compound; space group; system; theory; lowest optical phonon at the zone centre (negative if imaginary) [cm⁻¹]
MgHg2ZnSe4; R3m; +0.8% uniaxial strain along [0001]; PBEsol; 20.09
TaVIr2O8; Immm; +1% biaxial strain in the (001) plane; PBEsol; 39.43